Computed values

formula & symmetry & system & theory & remark & result & experiment \\
\hline
Hf$_{8}$C$_{3}$N$_{2}$ & C2/m & - & DFT (r2SCAN) & - & formation energy from the elements -1.15 eV atom⁻¹ & - \\
Dy$_{3}$Cu$_{7}$Si$_{4}$(20$\bar{1}$) slab & C2/m & - & DFT (r2SCAN) & - & E$_{ads}$(F) from r2SCAN -3.116 eV & - \\
benitoite-type BaTiGe$_{3}$O$_{9}$ & - & - & DFT (r2SCAN) & - & theoretical direct band gap 3.78 eV & - \\
YVO$_{3}$ & Pnma & - & hybrid DFT (HSE06) & - & ρ 5.57 g/cc; energy above the lowest-energy combination of other phases -30 meV/atom & - \\
Ti$_{3}$Al & P6$_{3}$/mmc & - & r2SCAN+rVV10 & - & formation energy from the elements -0.29 eV atom⁻¹ & formation enthalpy -23.5 kcal/mol (298 K) \\
FeCoSi$_{2}$(10$\bar{2}$) slab & P2$_{1}$ & - & DFT (r2SCAN) & - & specific surface energy 2.26 J/m2 & - \\
CsTl$_{4}$Bi$_{2}$ & Pnnm & - & r2SCAN+rVV10 & - & net magnetization 0.00 Bohr magnetons per atom & - \\
Ni3Sn-type Mn$_{3}$Sn(0001) slab & - & - & RPBE & on the second side of (0001), next to Mn & RPBE activation energy for N$_{2}$ dissociation from the gas phase 1.56 eV; DFT-RPBE transition state energy for dissociative chemisorption of N$_{2}$ 1.556 eV; DFT-RPBE energy of side-by-side N$_{2}$ dissociation products -1.72 eV & - \\
Co$_{2}$Ir & Cm & isolated Fe impurity & DFT (r2SCAN) & - & Fe solution enthalpy -0.11 eV; Fe dissolution enthalpy under solute-saturated conditions 0.45 eV; lattice volume change per dissolved iron atom 1.1 Å^3 & - \\
WBe$_{8}$Si$_{7}$As$_{12}$P$_{4}$ & P1 & - & DFT (r2SCAN) & - & cell volume per atom 18.6 Å3/atom & - \\
Bi$_{2}$Se & P$\bar{3}$m1 & - & rev-vdW-DF2 & - & formation energy from the elements -0.21 eV atom⁻¹ & - \\
Y$_{2}$AgTe & R$\bar{3}$m & - & r2SCAN+rVV10 & - & formation energy from the elements -0.84 eV atom⁻¹ & - \\